## BiAl2Ga2Sb3 [C2]
HSE06 hybrid DFT results
remark: doubtful: it includes the strain energy of another functional's geometry
energy of mixing from GaAlBi2 and GaAlSb2 in the I-42d structure: 3.960 meV/atom